DFT results

Formula; Symmetry; Case; Functional; Remark; Theoretical widest band gap in the vicinity of the Fermi level [eV]; Theoretical E_LUMO − E_HOMO [eV]
Sr2MgPoO6; C2/m; substitutional Te on the Po site (Te(Po)), substituted fraction x = 1/4; HSE06 hybrid DFT; doubtful: the cell isn't fully relaxed; 3.076; 3.076